First-principles data

* amorphous Ga-Zn oxide (Ga:Zn = 2:1), O atom (bonded to 1 Ga and 2 Zn; 2.72 Å from the defect) at an O vacancy holding one H (charge +1; as H on metal; the missing O was bonded to 2 Ga and 1 Zn; nearest metals Ga at 1.8 Å, Zn at 2.1 Å, Ga at 2.7 Å, Ga at 3.6 Å and Ga at 3.6 Å): DFT (r2SCAN) (remark: not checked against measurements; a learned potential made the glass; without the cell's charged background, about 0.2 eV higher per unit of positive charge; with the core hole its sign may differ) initial-state O 1s core-level binding energy shift relative to the O average in the defect-free film -0.60 eV, initial-state chemical shift of the O 1s XPS binding energy from the same atom's defect-free value 0.14 eV
* non-crystalline Ga2O3, O atom (bonded to 3 Ga; 2.92 Å from the defect) at an O vacancy (charge 0; the missing O was bonded to 4 Ga; nearest metals Ga at 2.0 Å, Ga at 2.1 Å, Ga at 2.3 Å, Ga at 2.3 Å and Ga at 3.1 Å): DFT (r2SCAN) (remark: not checked against measurements; a learned potential made the glass; with the core hole its sign may differ) initial-state O 1s core-level binding energy shift relative to the O average in the defect-free film 0.44 eV, initial-state chemical shift of the O 1s XPS binding energy from the same atom's defect-free value 0.05 eV
* amorphous InGaZnO4 of low density (5.24 g/cm³), O atom (bonded to 1 In, 1 Ga and 2 Zn; 3.17 Å from the defect) at an O vacancy with one H 4.2 Å away (charge -1; as H on metal; the missing O was bonded to 2 In and 1 Zn; the metals nearest to the vacant site are In at 1.6 Å, In at 1.8 Å, Zn at 2.2 Å, Zn at 2.6 Å and In at 3.4 Å): DFT (r2SCAN) (remark: not checked against measurements; a learned potential made the glass; metals trap two of the electrons, and in HSE06 such forms are almost never as stable as charge +1; without the cell's charged background, about 0.2 eV higher per unit of positive charge; with the core hole its sign may differ) initial-state O 1s core-level binding energy shift relative to the O average in the defect-free film 0.11 eV, initial-state chemical shift of the O 1s XPS binding energy from the same atom's defect-free value 0.56 eV
* amorphous Ga-Zn oxide (Ga:Zn = 1:1), O atom (bonded to 1 Ga and 3 Zn; to 1 Ga and 2 Zn without the defect; 3.10 Å from the defect) at interstitial H (charge -1; as H on metal; nearest metals Zn at 1.6 Å, Zn at 1.7 Å, Ga at 2.8 Å, Ga at 3.3 Å and Zn at 3.4 Å): DFT (r2SCAN) (remark: not checked against measurements; a learned potential made the glass; usually not the lowest form at this charge; includes a lasting rearrangement of the glass; without the cell's charged background, about 0.2 eV higher per unit of positive charge; with the core hole its sign may differ) initial-state O 1s core-level binding energy shift relative to the O average in the defect-free film -0.24 eV, initial-state chemical shift of the O 1s XPS binding energy from the same atom's defect-free value 0.32 eV
* amorphous indium gallium oxide with an atomic In:Ga ratio of 2:1, O atom (bonded to 4 In; 2.65 Å from the defect) at interstitial H (charge -1; as H on metal; nearest metals In at 1.8 Å, In at 1.9 Å, In at 2.9 Å, In at 3.0 Å and Ga at 3.7 Å): DFT (r2SCAN) (remark: not checked against measurements; a learned potential made the glass; usually not the lowest form at this charge; without the cell's charged background, about 0.2 eV higher per unit of positive charge; with the core hole its sign may differ) initial-state O 1s core-level binding energy shift relative to the O average in the defect-free film -0.23 eV, initial-state chemical shift of the O 1s XPS binding energy from the same atom's defect-free value 0.04 eV
* amorphous mixed oxide of indium, gallium and zinc in the atomic proportions 1:4:1, O atom (bonded to 3 Ga; 3.38 Å from the defect) at interstitial H (charge +1; as a hydroxyl; nearest metals Ga at 2.3 Å, Ga at 2.6 Å, In at 2.7 Å, Zn at 3.0 Å and Ga at 3.2 Å): DFT (r2SCAN) (remark: not checked against measurements; a learned potential made the glass; without the cell's charged background, about 0.2 eV higher per unit of positive charge; with the core hole its sign may differ) initial-state O 1s core-level binding energy shift relative to the O average in the defect-free film 0.70 eV, initial-state chemical shift of the O 1s XPS binding energy from the same atom's defect-free value 0.13 eV
* amorphous mixed oxide of indium, gallium and zinc in the atomic proportions 2:1:1, O atom (bonded to 2 In and 1 Ga; to 3 In and 1 Ga without the defect; 3.19 Å from the defect) at an O vacancy (charge 0; the missing O was bonded to 1 In, 2 Ga and 1 Zn; nearest metals Ga at 1.6 Å, Ga at 1.6 Å, In at 2.2 Å, Zn at 2.4 Å and In at 3.7 Å): DFT (r2SCAN) (remark: not checked against measurements; a learned potential made the glass; with the core hole its sign may differ) initial-state O 1s core-level binding energy shift relative to the O average in the defect-free film 0.11 eV, initial-state chemical shift of the O 1s XPS binding energy from the same atom's defect-free value -0.04 eV
* amorphous mixed oxide of indium, gallium and zinc in the atomic proportions 3:1:1, O atom (bonded to 3 In and 1 Zn; 2.34 Å from the defect) at an O vacancy holding one H (charge +1; as H on metal; the missing O was bonded to 2 In, 1 Ga and 1 Zn; nearest metals Ga at 1.8 Å, Zn at 2.3 Å, In at 2.6 Å, In at 2.9 Å and In at 3.1 Å): DFT (r2SCAN) (remark: not checked against measurements; a learned potential made the glass; without the cell's charged background, about 0.2 eV higher per unit of positive charge; with the core hole its sign may differ) initial-state O 1s core-level binding energy shift relative to the O average in the defect-free film 0.11 eV, initial-state chemical shift of the O 1s XPS binding energy from the same atom's defect-free value 0.22 eV
* amorphous indium gallium oxide with an atomic In:Ga ratio of 1:5, O atom (neighbours Ga at 1.95 Å (which has 3 O), Ga at 2.00 Å (5 O), In at 2.10 Å (3 O), In at 2.58 Å (5 O); 2.59 Å from the defect) at an O vacancy holding one H (charge -1; as H on metal; the missing O was bonded to 1 In and 2 Ga; nearest metals In at 1.8 Å, Ga at 2.0 Å, Ga at 2.2 Å, Ga at 3.3 Å and Ga at 3.5 Å): DFT (r2SCAN) (remark: not checked against measurements; a learned potential made the glass; metals trap two of the electrons, and in HSE06 such forms are almost never as stable as charge +1; without the cell's charged background, about 0.2 eV higher per unit of positive charge; with the core hole its sign may differ) initial-state O 1s core-level binding energy shift relative to the O average in the defect-free film 0.06 eV, initial-state chemical shift of the O 1s XPS binding energy from the same atom's defect-free value 0.28 eV
* amorphous mixed oxide of indium, gallium and zinc in the atomic proportions 2:1:3, O atom (bonded to 1 In, 1 Ga and 2 Zn; 3.85 Å from the defect) at two interstitial H from a split H2 (charge 0; as one H on metal and a hydroxyl; the metals nearest to either H are Zn at 1.7 Å, Zn at 1.8 Å, Zn at 2.2 Å, In at 2.6 Å and In at 2.8 Å): DFT (r2SCAN) (remark: not checked against measurements; a learned potential made the glass; with the core hole its sign may differ) initial-state O 1s core-level binding energy shift relative to the O average in the defect-free film -0.27 eV, initial-state chemical shift of the O 1s XPS binding energy from the same atom's defect-free value -0.02 eV
* amorphous indium gallium oxide with an atomic In:Ga ratio of 1:2, O atom (neighbours Ga at 1.88 Å (which has 5 O), Ga at 2.01 Å (6 O), In at 2.17 Å (6 O), In at 2.34 Å (6 O); 2.69 Å from the defect) at an O vacancy (charge +2; the missing O was bonded to 1 In and 2 Ga; nearest metals Ga at 2.1 Å, In at 2.1 Å, Ga at 2.2 Å, Ga at 2.6 Å and Ga at 3.4 Å): DFT (r2SCAN) (remark: not checked against measurements; a learned potential made the glass; without the cell's charged background, about 0.2 eV higher per unit of positive charge; with the core hole its sign may differ) initial-state O 1s core-level binding energy shift relative to the O average in the defect-free film 0.34 eV, initial-state chemical shift of the O 1s XPS binding energy from the same atom's defect-free value 0.88 eV
* amorphous mixed oxide of indium, gallium and zinc in the atomic proportions 3:2:1, O atom (bonded to 3 Ga; 2.40 Å from the defect) at an O vacancy with one H 2.3 Å away (charge -1; as H on metal; the missing O was bonded to 2 In and 2 Ga; the metals nearest to the vacant site are In at 1.8 Å, Ga at 2.2 Å, In at 2.4 Å, Ga at 2.4 Å and In at 2.8 Å): DFT (r2SCAN) (remark: not checked against measurements; a learned potential made the glass; metals trap two of the electrons, and in HSE06 such forms are almost never as stable as charge +1; without the cell's charged background, about 0.2 eV higher per unit of positive charge; with the core hole its sign may differ) initial-state O 1s core-level binding energy shift relative to the O average in the defect-free film 0.51 eV, initial-state chemical shift of the O 1s XPS binding energy from the same atom's defect-free value 0.30 eV
* amorphous gallium zinc oxide with an atomic Ga:Zn ratio of 1:5, O atom (bonded to 3 Ga; 3.98 Å from the defect) at interstitial H (charge +1; as a hydroxyl; nearest metals Zn at 2.4 Å, Ga at 2.5 Å, Zn at 2.6 Å, Ga at 2.6 Å and Zn at 2.8 Å): DFT (r2SCAN) (remark: not checked against measurements; a learned potential made the glass; without the cell's charged background, about 0.2 eV higher per unit of positive charge; with the core hole its sign may differ) initial-state O 1s core-level binding energy shift relative to the O average in the defect-free film 0.29 eV, initial-state chemical shift of the O 1s XPS binding energy from the same atom's defect-free value 0.00 eV
* amorphous indium zinc oxide with an atomic In:Zn ratio of 1:3, O atom (bonded to 2 In and 2 Zn; 2.77 Å from the defect) at interstitial H (charge -1; as a hydroxyl; nearest metals Zn at 2.3 Å, Zn at 2.5 Å, Zn at 2.7 Å, In at 2.7 Å and In at 2.7 Å): DFT (r2SCAN) (remark: not checked against measurements; a learned potential made the glass; it may ionize in a larger cell; metals trap two of the electrons, and in HSE06 such forms are almost never as stable as charge +1; without the cell's charged background, about 0.2 eV higher per unit of positive charge; with the core hole its sign may differ) initial-state O 1s core-level binding energy shift relative to the O average in the defect-free film 0.15 eV, initial-state chemical shift of the O 1s XPS binding energy from the same atom's defect-free value -0.27 eV
* amorphous indium zinc oxide with an atomic In:Zn ratio of 1:2, O atom (bonded to 3 In and 1 Zn; 3.27 Å from the defect) at interstitial H (charge -1; as a hydroxyl; nearest metals Zn at 2.3 Å, Zn at 2.5 Å, In at 2.6 Å, In at 2.6 Å and In at 2.8 Å): DFT (r2SCAN) (remark: not checked against measurements; a learned potential made the glass; it may ionize in a larger cell; metals trap two of the electrons, and in HSE06 such forms are almost never as stable as charge +1; includes a lasting rearrangement of the glass; without the cell's charged background, about 0.2 eV higher per unit of positive charge; with the core hole its sign may differ) initial-state O 1s core-level binding energy shift relative to the O average in the defect-free film -0.05 eV, initial-state chemical shift of the O 1s XPS binding energy from the same atom's defect-free value 0.32 eV
* amorphous indium zinc oxide with an atomic In:Zn ratio of 2:1, O atom (neighbours In at 2.09 Å (which has 5 O), In at 2.16 Å (5 O), In at 2.23 Å (5 O), In at 2.25 Å (6 O); 2.48 Å from the defect) at an O vacancy holding one H (charge +1; as H on metal; the missing O was bonded to 3 In and 1 Zn; nearest metals Zn at 2.0 Å, In at 2.1 Å, In at 2.2 Å, In at 2.8 Å and In at 3.5 Å): DFT (r2SCAN) (remark: not checked against measurements; a learned potential made the glass; without the cell's charged background, about 0.2 eV higher per unit of positive charge; with the core hole its sign may differ) initial-state O 1s core-level binding energy shift relative to the O average in the defect-free film 0.64 eV, initial-state chemical shift of the O 1s XPS binding energy from the same atom's defect-free value 0.38 eV
* amorphous mixed oxide of indium, gallium and zinc in the atomic proportions 1:2:1, O atom (bonded to 1 In, 2 Ga and 1 Zn; 2.62 Å from the defect) at an O vacancy with two H 2.2 and 4.7 Å away (charge +2; as one H on metal and a hydroxyl; the missing O was bonded to 2 In, 1 Ga and 1 Zn; the metals nearest to the vacant site are Zn at 2.0 Å, Ga at 2.1 Å, In at 2.5 Å, In at 2.9 Å and Ga at 3.2 Å): DFT (r2SCAN) (remark: not checked against measurements; a learned potential made the glass; without the cell's charged background, about 0.2 eV higher per unit of positive charge; with the core hole its sign may differ) initial-state O 1s core-level binding energy shift relative to the O average in the defect-free film 0.50 eV, initial-state chemical shift of the O 1s XPS binding energy from the same atom's defect-free value -0.14 eV
* amorphous mixed oxide of indium, gallium and zinc in the atomic proportions 2:3:1, O atom (bonded to 3 In and 1 Ga; 3.65 Å from the defect) at interstitial H (charge -1; as a hydroxyl; nearest metals Ga at 2.3 Å, Ga at 2.3 Å, Ga at 2.7 Å, In at 2.8 Å and In at 2.9 Å): DFT (r2SCAN) (remark: not checked against measurements; a learned potential made the glass; metals trap two of the electrons, and in HSE06 such forms are almost never as stable as charge +1; without the cell's charged background, about 0.2 eV higher per unit of positive charge; with the core hole its sign may differ) initial-state O 1s core-level binding energy shift relative to the O average in the defect-free film 0.14 eV, initial-state chemical shift of the O 1s XPS binding energy from the same atom's defect-free value -0.13 eV
* amorphous indium gallium oxide with an atomic In:Ga ratio of 3:1, O atom (bonded to 3 In and 1 Ga; 3.81 Å from the defect) at interstitial H (charge -1; as H on metal; nearest metals In at 1.9 Å, In at 1.9 Å, In at 2.4 Å, In at 3.1 Å and In at 3.2 Å): DFT (r2SCAN) (remark: not checked against measurements; a learned potential made the glass; usually not the lowest form at this charge; without the cell's charged background, about 0.2 eV higher per unit of positive charge; with the core hole its sign may differ) initial-state O 1s core-level binding energy shift relative to the O average in the defect-free film 0.11 eV, initial-state chemical shift of the O 1s XPS binding energy from the same atom's defect-free value -0.29 eV
* amorphous mixed oxide of indium, gallium and zinc in the atomic proportions 1:1:4, O atom (bonded to 4 Zn; 3.67 Å from the defect) at an O vacancy (charge +2; the missing O was bonded to 1 Ga and 2 Zn; nearest metals Zn at 2.1 Å, Zn at 2.3 Å, Ga at 2.9 Å, Zn at 3.1 Å and Zn at 3.2 Å): DFT (r2SCAN) (remark: not checked against measurements; a learned potential made the glass; without the cell's charged background, about 0.2 eV higher per unit of positive charge; with the core hole its sign may differ) initial-state O 1s core-level binding energy shift relative to the O average in the defect-free film 0.48 eV, initial-state chemical shift of the O 1s XPS binding energy from the same atom's defect-free value 0.27 eV
* amorphous mixed oxide of indium, gallium and zinc in the atomic proportions 4:2:3, O atom (neighbours Ga at 1.79 Å (which has 4 O), Zn at 1.90 Å (4 O), Zn at 1.90 Å (4 O); 3.62 Å from the defect) at an O vacancy holding one H (charge -1; as H on metal; the missing O was bonded to 1 In, 1 Ga and 1 Zn; nearest metals Ga at 1.8 Å, Zn at 2.5 Å, In at 2.6 Å, Zn at 3.0 Å and In at 3.5 Å): DFT (r2SCAN) (remark: not checked against measurements; a learned potential made the glass; it may ionize in a larger cell; metals trap two of the electrons, and in HSE06 such forms are almost never as stable as charge +1; without the cell's charged background, about 0.2 eV higher per unit of positive charge; with the core hole its sign may differ) initial-state O 1s core-level binding energy shift relative to the O average in the defect-free film -0.66 eV, initial-state chemical shift of the O 1s XPS binding energy from the same atom's defect-free value 0.28 eV